compound & space group & method & remark & bulk modulus [GPa] \\
\hline
monoclinic Zn₂HgCdP₂BrCl & Cm, monoclinic & PET-OMAD-S (machine-learned potential) & - & 35 \\
Ga10Sb7PAs2 & Pm & PET-MAD-S 1.6 (machine-learned potential) & - & 54 \\
monoclinic ordered Sn₀.₇₅Ge₀.₂₅F₂ & C2, monoclinic & SevenNet-0 (machine-learned potential) & - & 7 \\
monoclinic Sc₂GeSiO₇ & Cm, monoclinic & DFT (PBEsol) & - & 149 \\
tetragonal Bi₃Sr₂K₅ & I4/mmm, tetragonal & PET-OMat-S (machine-learned potential) & - & 14 \\
tetragonal PdRu & P4/mmm, tetragonal & DFT (PBE) & - & 237 \\
orthorhombic ordered W₀.₅Mo₀.₅Si₂ & Cmmm, orthorhombic & DFT (PBE) & - & 212 \\
tetragonal CoFeO₂ & P4/mmm, tetragonal & DFT (PBEsol) & not the ground state & 198 \\
MgCd3O4 & Pm-3m & DFT (PBE) & - & 129 \\
orthorhombic PdPtGeSi & Pmn2₁, orthorhombic & MACE-MPA-0 (machine-learned potential) & - & 143 \\
monoclinic BiAsSb₂S₆ & Cm, monoclinic & DFT-LDA & doubtful: it relaxed to a cell whose proportions differ from the given one's by over 8% & 32 \\
monoclinic MoWS₂Se₂ & Pm, monoclinic & PBE+D3(BJ) & - & 61 \\
tetragonal NiFe₂Ru & P4/mmm, tetragonal & DFT (PBE) & - & 149 \\
trigonal Sn₃Sr₂BaO₉ & P3̄m1, trigonal & MACE-MPA-0 (machine-learned potential) & - & 137 \\
monoclinic Zr₂Hf₃S₉Se & Cm, monoclinic & PET-OMat-S+D3(BJ) (machine-learned potential) & - & 41 \\
SnGeO4 & Pmmm & SevenNet-0+D3(BJ) (machine-learned potential) & - & 200 \\